According to r²SCAN, a Nb_Ti center in Ti5Si3 (space group P63/mcm) (the lowest of the inequivalent sites) has a μ(Nb) of 0 μ_B, a relaxation volume ΔV_rel of 0.8 Å³, a d_min(Nb-Si) of 2.59 Å and a d_min(Nb-Ti) of 3.12 Å.